Calculated properties

At the transition-state theory on optB88-vdW//r2SCAN+rVV10 (no better than guessing on published processes) level, the initial uptake of tricarbonyl(trimethylenemethane)ruthenium after the inhibitor acetylacetone (enol) (100 Pa; a full layer wherever it stays) on bare Ru(0001) versus methylated amorphous SiO2 (a model of SiOCH), with 2.8 Si-CH3 and 1.4 OH per nm² (precursor at 10 Pa) (remark: r2SCAN+rVV10 missed its lab check on sticking probabilities; first steps on ideal surfaces, not a film's selectivity; one patch of a glass that a learned potential made; the limits are for a further step that takes 1 s or no time; the slab may have a lower form; this approach missed its lab check on selectivity; uptake on Ru(0001) is rough; uptake on SiOCH may be too low) shows a lower limit of the common logarithm of the Ru(0001)-to-SiOCH uptake-rate ratio at 250 °C of -0.9, a lower limit of the common logarithm of the Ru(0001)-to-SiOCH uptake-rate ratio at 350 °C of -0.8, an upper end of the range of log10(rate on Ru(0001) / rate on SiOCH) for uptake at 250 °C of 0.7 and an upper end of the range of log10(rate on Ru(0001) / rate on SiOCH) for uptake at 350 °C of 2.7.
According to r2SCAN, a carbon–silicon divacancy in 4H-SiC (P6$_{3}$mc) (C(k) and Si(k) sites, spin moment 1 μB in the -1 charge state and 0 μB in the -2 charge state, with the -2 state in a metastable geometry) (remark: such barriers missed their lab check, and real ones can be far lower) has a classical electron capture barrier at charge -1 from the configuration coordinate diagram of 0.08 eV and an E$_{b}$ (Marcus), electron capture, q = -1 of 0.11 eV.